Computed values

| formula | symmetry | method | result |
|---|---|---|---|
| Nb3Ti | P4/mmm | DFT-r2SCAN | ε2 at 0.5 eV excluding the intraband (Drude) term 129; ε2 at 0.75 eV excluding the intraband (Drude) term 71; ε2 at 1 eV excluding the intraband (Drude) term 35; ε2 at 1.25 eV excluding the intraband (Drude) term 25; ε2 at 1.5 eV excluding the intraband (Drude) term 19; ε2 at 2 eV excluding the intraband (Drude) term 15 |
| ZnRhGe | P4/nmm | DFT-r2SCAN | unscreened free-electron (Drude) plasma energy 5.57 eV; minimum unscreened ħω_p over polarizations 4.33 eV; first (lowest) plasmon energy 18.02 eV; plasmonic quality factor −ε1/ε2 at 633 nm 0.05; solar energy absorption of an opaque layer 44 %; luminous transmittance T_lum for a 10 nm thin film 42 % |